According to DFT-r2SCAN, the Li-Zn-Ga compound LiZn2Ga in Fm-3m has a K0 of 65 GPa.

According to DFT-HSE06, strontium gallium phosphide (Sr3Ga2P4) in C2/c has a magnetic moment per atom of 0.00 μB/atom.

At the r2SCAN+U+rVV10 level, cesium vanadium oxide (Cs2V5O13) in I4mm shows a shear modulus of 20 GPa and a Young's modulus (Y) of 47 GPa.

At the r2SCAN+rVV10 level, indium tin sulfide (InSn2S4) in P21/m shows a calculated energy gap of 0.17 eV.

According to DFT-r2SCAN, Bi2GeO5 in Cmc21 has a shear modulus of 45 GPa and a Young's modulus (Y) of 110 GPa.

According to DFT-r2SCAN, AgMo6S8 Chevrel phase(11-20) surface has an adsorption energy of intact CH4 (r²SCAN) of -0.26 eV.

At the RPBE level, the (111) surface of Hf-Zn-Al compound HfZnAl2 in P4/mmm shows a DFT-RPBE adsorption energy Ead of molecularly adsorbed CO2 of -0.48 eV.

According to DFT-r2SCAN, CaB2O6 in Immm has a magnetic moment per atom of 0.00 μB/atom.

At the r2SCAN+rVV10 level, La2C2Cl in C2/c shows a shear modulus of 30 GPa and a Young's modulus (Y) of 77 GPa.

At the DFT-r2SCAN level, the Ca-Ga compound Ca3Ga11 in Immm shows a formation energy from the elements of -0.39 eV per atom.

At the r2SCAN+rVV10 level, Fe4AlGe in C2/m (remark: 41% if the elements aren't told apart) shows a dominant facet family's share of the equilibrium crystal shape (ECS) area of 25 %.

At the DD-r2SCANH with spin-orbit coupling level, Al2Te2Se in Imm2 shows an offset of the lowest direct gap above the band gap computed with DD-r²SCANH of 0.11 eV.

At the r2SCAN, harmonic level, thallium silver gallium sulfide (TlAg3Ga20S32) in I-42m shows a lowest zone-centre optical mode frequency calculated with r2SCAN (negative if imaginary) of 16 cm^-1, a highest Γ-point phonon frequency without LO-TO splitting (r2SCAN) of 402 cm^-1, an ω_min at cell-doubling q-points (r2SCAN, negative if imaginary) of -17 cm^-1, a r2SCAN imaginary soft-mode frequency (most negative value, 0 if none) of -17 cm^-1 and a phonon cutoff frequency from r2SCAN of 410 cm^-1.

According to DFT-r2SCAN, yttrium hafnium nitride (Y2Hf2N3) in R-3m has a ρ_calc of 9.14 g/cm³, a formation energy with respect to competing phases of 123 meV per atom, a cohesive energy (E_coh) of 6.64 eV per atom and a density of states at the Fermi level of 0.49 per eV per atom.

At the r2SCAN+rVV10 level, In7TiAs8S32 in I-4 shows a formation energy from the elements of -0.34 eV per atom.

At the DFT-r2SCAN level, Zr3ON in C2/m shows a K0 of 187 GPa.

At the DFT-r2SCAN level, Ti3N2 in R-3c shows a γ (most stable face and termination) of 2.17 J/m² and a work function ϕ of the energetically favoured termination of the easiest-to-form crystal face of 3.42 eV.

At the a fit to the RPA's screening (on r2SCAN's bands) level, YbBr2 in Pbca shows an inverse screening radius of 1.25 Å⁻¹.

According to DFT-r2SCAN, Hf2TiN2 in C2/m has an elongation of the equilibrium crystal shape of 1.11, an equilibrium crystal shape (ECS) flatness of 1.004, a dominant facet family's share of the equilibrium crystal shape (ECS) area of 32 %, a weighted surface energy of the Wulff shape of 1.92 J/m², a formation energy at a particle size of 5 nm of -1.393 eV per atom and a sphericity of the equilibrium crystal shape of 0.85.

According to DFT-HSE06, Ga8BiAs7 in F-43m has a calculated energy gap of 0.65 eV.

At the rev-vdW-DF2 level, lanthanum indium telluride (LaIn2Te4) in R-3m shows a ρ_calc of 5.45 g/cm³, a formation energy with respect to competing phases of 137 meV per atom and a density of states at the Fermi level of 0.48 per eV per atom.

At the DFT-r2SCAN level, L12 Ni3Ga shows a volume per atom of 11.1 Å^3/atom.

At the DFT-PBEsol level, interstitial O in hafnium aluminum carbide (Hf5Al2C3) in R-3m shows a binding energy for single-O insertion of 4.21 eV, a lattice volume expansion due to a single oxygen interstitial of -0.1 Å3 and an O-induced change in net cell magnetic moment (one atom added) of 0.00 μB.

At the DFT-r2SCAN level, KSrBiHfO6(311) surface in F-43m (remark: may be polar) shows a γ_surf of 1.16 J/m².